1. (101) surface of α-cristobalite SiO2 with 4.9 Q³ silanols/nm², band of the bend of OH bonded to Si (mixed with the Si-O stretch of OH bonded to Si; motion of the slab's own bonds; the 3rd highest in wavenumber of 3 such; 2 modes per cell) at the reacting site before the step Hf-O-H* + TiCl4 → Hf-O-TiCl3* + HCl (earlier: HfCl4 binds at O-H and loses Cl as HCl, then H2O replaces the grafted group's Cl with OH, releasing HCl (three times)), in-plane cell area of 1.6 nm²: r2SCAN+rVV10 share of the named motion in the band 48 %
2. (2×1) Si(001) with H termination everywhere else, band of the symmetric Ge-Si stretch of Si bonded to two Cl and two Ge (mixed with the symmetric Si-Cl stretch of Cl bonded to Si; one mode per cell) at the reacting site after the step SiCl2(g) → SiCl2* (at the two atoms of one dimer (bare Ge and bare Ge)), in-plane cell area of 2.4 nm²: r2SCAN+rVV10 (remark: the product may have lower forms; less sure, as it couples to atoms that were held) share of the named motion in the band 47 %
3. AlN(10-10), with one NH2 on each top Al and one H on each top N, band of the Al-N stretch of NH bonded to Al and Hf (mixed with the Hf-N stretch of NH bonded to Al and Hf; wag of NH2 bonded to Al and Hf; one mode per cell) at the reacting site after the step N-H* + HfCl4 → N-HfCl3* + HCl, 0.9 nm² cell: r2SCAN+rVV10 (remark: noisy force constants; the product may have lower forms) share of the named motion in the band 33 %
4. β-Si3N4(0001) surface terminated with 6.0 NH2 and 6.0 NH per nm², band of the symmetric Hf-N stretch of NH2 bonded to Hf (one mode per cell) at the reacting site after the step N-Hf(NH2)(NEtMe)2* + NH3 → N-Hf(NH2)2(NEtMe)* + HNEtMe (earlier: Hf(NEtMe)4 binds at N-H and loses NEtMe as HNEtMe, then NH3 replaces the grafted group's NEtMe with NH2, releasing HNEtMe), in-plane cell area of 1.5 nm²: r2SCAN+rVV10 (remark: the product may have lower forms; less sure, as it couples to atoms that were held) share of the named motion in the band 79 %
5. bare Mo(110), band of the rock of CH3 bonded to three Mo (mixed with the Mo-C stretch of CH3 bonded to three Mo; the lower in wavenumber of 2 such; one mode per cell) at the reacting site after the step InMe3 → InMe2* + Me*, 1.1 nm² cell: r2SCAN+rVV10 (remark: the product may have lower forms) share of the named motion in the band 74 %
6. hydroxylated α-Al2O3(0001) slab bearing 15.3 bridging OH per square nanometer of surface, band of the rock of CH3 bonded to Si (mixed with the bend of OH bonded to two Al; the highest in wavenumber of 3 such; 3 modes per cell) at the reacting site before the step O-SiMe3* + ZnEt2 → O-ZnEt* + SiMe3Et (earlier: SiMe3(NMe2) binds at O-H and loses NMe2 as HNMe2), in-plane cell area of 1.4 nm²: r2SCAN+rVV10 share of the named motion in the band 51 %
7. uncovered (0001) face of ruthenium, band of the bend of CH bonded to two C and two Ru (mixed with the bend of CH bonded to two C and Ru; the highest in wavenumber of 3 such; one mode per cell) at the reacting site after the step RuCp2 → C10H9Ru* + H* (RuCp2 dissociates at a C-H bond of a ring), in-plane cell area of 1.0 nm²: r2SCAN+rVV10 (remark: the product may have lower forms) share of the named motion in the band 57 %
8. bare Rh(111), band of the antisymmetric deformation of CH3 bonded to two Rh (mixed with the umbrella of CH3 bonded to two Rh; the higher in wavenumber of 2 such; one mode per cell) at the reacting site after the step AlMe3 → AlMe2* + Me*, 1.0 nm² cell: r2SCAN+rVV10 (remark: the product may have lower forms) share of the named motion in the band 66 %
9. (-111) facet of monoclinic HfO2 hydroxylated to 2.3 terminal and 2.3 bridging OH sites per nm², band of the bend of OH bonded to two Hf (the 4th highest in wavenumber of 4 such; one mode per cell) at the reacting site after the step O-H* + WF6 → O-WF5* + HF, in-plane cell area of 1.3 nm²: r2SCAN+rVV10 (remark: other bonds also changed, which the equation doesn't show; the product may have lower forms) share of the named motion in the band 78 %
10. uncovered (111) face of copper, band of the skeletal bend at CH bonded to two C and Ru (mixed with the antisymmetric Ru-C stretch of CH bonded to two C and Ru; 2 modes per cell) at the reacting site after the step RuCp2 → Ru(C5H5)* + C5H5*, in-plane cell area of 0.9 nm²: r2SCAN+rVV10 (remark: the product may have lower forms) share of the named motion in the band 66 %
11. bare Ir(111), band of the skeletal bend at N bonded to two C and two Ir (mixed with the rock of CH3 bonded to N; the higher in wavenumber of 2 such; one mode per cell) at the reacting site after the step SiMe3* → SiMe2* + Me* (earlier: SiMe3(NMe2) dissociates at its bond to NMe2), 1.0 nm² cell: r2SCAN+rVV10 (remark: the product may have lower forms) share of the named motion in the band 52 %